Calculated properties

Compound	System	Method	Remark	Result
an adlayer of C6H6 on Si-terminated Mo3Si(110)	2.03 nm² cell	r2SCAN+rVV10//rev-vdW-DF2	not checked against measurements	E_ads per adsorbate at 0.5 nm⁻² (average, negative = bound) -0.57 eV; E_ads per adsorbate at 1.0 nm⁻² (average, negative = bound) -0.59 eV; E_ads per adsorbate at 1.5 nm⁻² (average, negative = bound) -0.58 eV; E_ads per adsorbate at 2.0 nm⁻² (average, negative = bound) -0.58 eV; E_ads per adsorbate at 2.5 nm⁻² (average, negative = bound) -0.57 eV; E_ads per adsorbate at 3.0 nm⁻² (average, negative = bound) -0.58 eV
an adlayer of PF3 on Ir(111)	1.03 nm² cell	rev-vdW-DF2	-	E_ads per adsorbate at 6.8 nm⁻² (average, negative = bound) -1.22 eV
an adlayer of C6H6 on Si-terminated hexagonal MoSi2(10-11)	1.78 nm² cell	optB88-vdW//rev-vdW-DF2	not checked against measurements	E_ads per adsorbate at 3.9 nm⁻² (average, negative = bound) -0.58 eV
CO adsorbed on Al/Ni-terminated NiAl(110)	cell cross-section 0.94 nm^2	rev-vdW-DF2	not checked against measurements	E_ads per adsorbate at 12.8 nm⁻² (average, negative = bound) -0.93 eV
adlayer of tmeda on Si-terminated CoSi2(111)	1.49 nm² cell, tmeda: tetramethylethylenediamine	rev-vdW-DF2	not checked against measurements; lies above a mixture of thinner and denser layers in rev-vdW-DF2	E_ads per adsorbate at 2.0 nm⁻² (average, negative = bound) -1.30 eV
an adlayer of cod on Al-terminated θ-CuAl2(001)	1.46 nm² cell, cod: 1,5-cyclooctadiene	optB88-vdW//rev-vdW-DF2	not checked against measurements; a forced packing, past saturation	E_ads per adsorbate at 3.4 nm⁻² (average, negative = bound) -1.17 eV; E_ads per adsorbate at 5.5 nm⁻² (average, negative = bound) 1.97 eV
adlayer of cymene on Ru(0001)	1.59 nm² cell, cymene: p-cymene	r2SCAN+rVV10//rev-vdW-DF2	not checked against measurements	E_ads per adsorbate at 0.6 nm⁻² (average, negative = bound) -3.25 eV; E_ads per adsorbate at 1.3 nm⁻² (average, negative = bound) -3.04 eV; E_ads per adsorbate at 1.9 nm⁻² (average, negative = bound) -2.81 eV
NO/PtSi(011), Si-terminated (axes b < a < c)	cell cross-section 1.58 nm^2	optB88-vdW//rev-vdW-DF2	not checked against measurements	E_ads per adsorbate at 0.6 nm⁻² (average, negative = bound) -1.41 eV; E_ads per adsorbate at 2.5 nm⁻² (average, negative = bound) -1.48 eV; E_ads per adsorbate at 3.8 nm⁻² (average, negative = bound) -1.46 eV; E_ads per adsorbate at 5.1 nm⁻² (average, negative = bound) -1.48 eV
NH3 adsorbed on Al/Co-terminated CoAl(110)	cell cross-section 0.91 nm^2	RPBE//rev-vdW-DF2	not checked against measurements	E_ads per adsorbate at 1.1 nm⁻² (average, negative = bound) -0.49 eV; E_ads per adsorbate at 2.2 nm⁻² (average, negative = bound) -0.41 eV; E_ads per adsorbate at 3.3 nm⁻² (average, negative = bound) -0.31 eV; E_ads per adsorbate at 4.4 nm⁻² (average, negative = bound) -0.25 eV; E_ads per adsorbate at 5.5 nm⁻² (average, negative = bound) -0.13 eV; E_ads per adsorbate at 6.6 nm⁻² (average, negative = bound) -0.02 eV
NO adsorbed on Al/Rh-terminated RhAl(110)	cell cross-section 1.01 nm^2	rev-vdW-DF2	not checked against measurements	E_ads per adsorbate at 1.0 nm⁻² (average, negative = bound) -1.69 eV; E_ads per adsorbate at 4.0 nm⁻² (average, negative = bound) -1.59 eV; E_ads per adsorbate at 5.9 nm⁻² (average, negative = bound) -1.58 eV; E_ads per adsorbate at 7.9 nm⁻² (average, negative = bound) -1.57 eV; E_ads per adsorbate at 11.9 nm⁻² (average, negative = bound) -1.44 eV; E_ads per adsorbate at 13.8 nm⁻² (average, negative = bound) -1.28 eV
NH3-covered Si-terminated MnP-type RhSi(011) (cell setting b < a < c)	cell cross-section 1.58 nm^2	optB88-vdW//rev-vdW-DF2	not checked against measurements	E_ads per adsorbate at 0.6 nm⁻² (average, negative = bound) -1.14 eV; E_ads per adsorbate at 2.5 nm⁻² (average, negative = bound) -0.97 eV; E_ads per adsorbate at 3.8 nm⁻² (average, negative = bound) -0.79 eV
adlayer of dmbd on Al-terminated RuAl(100)	1.61 nm² cell, dmbd: 2,3-dimethylbutadiene	r2SCAN+rVV10//rev-vdW-DF2	not checked against measurements; at best metastable in rev-vdW-DF2; a forced packing, past saturation	E_ads per adsorbate at 5.0 nm⁻² (average, negative = bound) 0.63 eV